DFT results

With DFT-r2SCAN, we obtain for Pb4SSeTe2 in P3m1 (on the lattice of Hg4SSeTe2) a softest optical mode frequency at q = 0 (negative if unstable) of -39.45 1/cm.

Calculations on orthorhombic MgZn4S3Te2 in Imm2 (-2% uniaxial strain parallel to [100]) with DFT-r2SCAN yield an ε(0) of 9.1.